Calculated properties

Task: estimate the r2SCAN meta-GGA result for BP (F-43m) with O replacing 1.56% of the P atoms (6.7×10²⁰ cm⁻³) (ordered doping, neutral 3m-symmetry centers, lattice parameters constrained to undoped r2SCAN values, excluding spin-orbit coupling) (remark: not checked against measurements).
Answer: proportion of the CBM wavefunction residing on O 1.8 % and conduction band edge spin splitting (minority minus majority) -0.112 eV

Task: estimate the LAK on r2SCAN geometries result for AlSb (F-43m) with O replacing 1.56% of the Sb atoms (2.7×10²⁰ cm⁻³) (periodic charge-neutral dopants, lattice of the undoped crystal from vdW-corrected r2SCAN (rVV10), site point group 3m, no spin-orbit coupling) (remark: not checked against measurements).
Answer: proportion of the CBM wavefunction residing on O 0.2 % and conduction band edge spin splitting (minority minus majority) 0.012 eV